Simulation summary

Within r2SCAN+U+rVV10, thortveitite-type manganese pyrovanadate is found to have a magnetic moment of 0.91 μB per atom.

cubic cesium strontium chloride was studied in PBE0, where its magnetic moment equals 0.00 μB per atom.

SrCl2·2H2O in C2/c was studied in r2SCAN+rVV10, where its magnetic moment equals 0.00 μB per atom.

monoclinic ZnSrSbH in Cm was studied in hybrid DFT (HSE06), where its magnetic moment equals 0.00 μB per atom.

Within r2SCAN+U, tetragonal V2BiKO6 in I4mm is found to have a magnetic moment of 0.00 μB per atom.

Within DFT (PBE), cubic NaTe in Im-3m is found to have a magnetic moment of 0.00 μB per atom.

Within DFT (r2SCAN), tetragonal Mn2OTe in P4/mmm is found to have a magnetic moment of 0.00 μB per atom.

cubic cobalt chromate in F-43m was studied in r2SCAN+U, where its magnetic moment equals 0.50 μB per atom.

tetragonal FeCuLiF6 in P42nm was studied in DFT (PBE), where its magnetic moment equals 0.44 μB per atom.

Within DFT (r2SCAN), tetragonal Cu2Li10O7 in I-4m2 is found to have a magnetic moment of 0.00 μB per atom.

Within r2SCAN+rVV10, RbAuCl2 in I4/mcm is found to have a magnetic moment of 0.00 μB per atom.

Within r2SCAN+D3, triclinic SiH5F3 in P1 is found to have a magnetic moment of 0.00 μB per atom.

orthorhombic Cd4Pt3Gd in Immm was studied in DFT (r2SCAN) (remark: the magnetic order is undecided), where its magnetic moment equals 0.91 μB per atom.

orthorhombic Sc4B5C3 in Pmm2 was studied in DFT (PBE), where its magnetic moment equals 0.00 μB per atom.

Within DFT (PBE), Li3Ge in P63/mmc is found to have a magnetic moment of 0.00 μB per atom.

Hg3TeBr6 in P1 was studied in r2SCAN+rVV10, where its magnetic moment equals 0.00 μB per atom.

Within r2SCAN+rVV10, cubic BiLuRa2O6 in Fm-3m is found to have a magnetic moment of 0.00 μB per atom.

Within r2SCAN+U, rhombohedral Co3NiMgO8 in R3m (remark: the magnetic order is undecided) is found to have a magnetic moment of 0.00 μB per atom.

monoclinic Fe2Y2B2C in C2/m was studied in DFT (r2SCAN), where its magnetic moment equals 0.00 μB per atom.

Within r2SCANh, BaBiO2F in P4/nmm is found to have a magnetic moment of 0.00 μB per atom.

Within DFT (r2SCAN), orthorhombic FeTa2Si2 in Immm is found to have a magnetic moment of 0.33 μB per atom.

trigonal ordered Rb0.5Na0.5ZnSb in P-3m1 was studied in DFT (r2SCAN), where its magnetic moment equals 0.00 μB per atom.

tetragonal In2Pd3NiY2 in P-4m2 was studied in DFT (r2SCAN), where its magnetic moment equals 0.00 μB per atom.

AuBr in P42/ncm was studied in DFT (r2SCAN), where its magnetic moment equals 0.00 μB per atom.